Computed values

With r2SCAN, we obtain for cubic germanium selenide an Im ε_inter at ħω = 3 eV of 25 and an Im ε_inter at ħω = 5 eV of 3.2.

Calculations on CuNb4S8 (P63/mmc) with r2SCAN yield an Im ε_inter at ħω = 3 eV of 13 and an Im ε_inter at ħω = 5 eV of 11.